[SOGGA] Hf4NiAl(101) surface (space group No. 124), slab thickness = 4.1 Å: calculated band gap = 0.0 eV
[LDA] Y3NpH8 (space group No. 221) (remark: not the ground state): calculated band gap = 0.0 eV